Calculated properties

| Crystal | Case | Functional | Remark | EB(Ta 4f7/2) − EB(substrate Ta 4f7/2) [eV] | Initial-state contribution to the Ta 4f7/2 core-level shift relative to the substrate peak [eV] | Final-state component of the Ta 4f7/2 CLS (referenced to the substrate line) [eV] |
|---|---|---|---|---|---|---|
| bare cubic TaN(100), distorted | surface Ta atom (bonded to 5 N and H; 0.7 Å below the adsorbate-free surface's top heavy atom) beside intact adsorbed Ta(NMe2)5, coverage 0.65 per nm² | r²SCAN ΔSCF on r²SCAN+rVV10 geometries | its lab check passed, but had no case like this; the thin slab distorts; the surface is metastable, as it has a lower form; partly dissociated, with a bond stretched by over 18%; the slab is probably too thin, so it may be 0.4 eV off | -0.06 | -0.23 | 0.17 |